| Crystal | Space group | System | Method | Remark | b(⁹¹Zr) (axial hf coupling, A∥ = a + 2b) [MHz] |
|---|---|---|---|---|---|
| monoclinic ZrO2 | P21/c | Al on Zr's site next to interstitial H, charge +1, spin 1/2, about C1 symmetry, nucleus: Zr with 7 O at 2.02 to 2.33 Å, 2.14 Å from the atom with the most spin | DD-PBE0 on HSE06 geometries | a lower, rearranged state exists; the isotropic part lacks core polarization | -0.48 |